At the r2SCAN level, V_O near the a-La2O3/a-HfO2 interface (at a depth of 0.4 Å in amorphous HfO2 from interface 2, with 3 Hf and 1 La nearest neighbors) (remark: one site in one model; the glass itself may hold the carrier; not converged with the cell's size; the same calculation in HSE06 missed its lab check) shows a thermodynamic transition level ε(-1/-2) relative to the valence band maximum of amorphous La2O3 of 3.61 eV. According to HISS, Mn_Sn in rutile SnO2 (P4_2/mnm) (total magnetization (μB): 4 for q = +1, 3 for q = 0) (remark: such values missed their lab check) has a vertical luminescence energy for conduction-band electron capture, initial defect charge +1 of 1.81 eV and an optical ionization energy (vertical) for hole detrapping from charge +1 of 2.24 eV. According to rev-vdW-DF2, CoCp(CO)2 adsorbed on Co/Si-terminated CoSi(100) precovered with 5.1 CH3 per nm² (1.56 nm² surface supercell) (remark: this method missed its lab check on clean surfaces) has a chemisorption or physisorption energy (negative if bound) of -1.75 eV and a change in adsorbate binding energy from the clean surface (positive = weakened, negative = strengthened) of 0.47 eV. According to RPBE//r2SCAN+rVV10, the removal of one surface atom as SiI4(g) on initially unpassivated 4H-SiC(11-20) with 7.5 nm⁻² adsorbed I (surface unit cell of 1.07 nm²) (remark: not checked against measurements; an upper bound) has an energy cost of removal at the easiest site found, with any ligands abstracted from the surface of 0.04 eV.